Calculated properties

GGA-PBEsol predicts that Ga1 N2 Sc1 in P4̄m2 has an energy of formation of -1.1 eV/atom.
GGA-PBEsol predicts that an atomically thin sheet of Cl6 Co1 Ni2 has an energy of formation of -0.6 eV/atom.